RuNi12Ga3 (space group P4/mmm, no. 123) was studied in MACE-MPA-0 (machine-learned potential), where its average volume per atom equals 11.5 Å³/atom.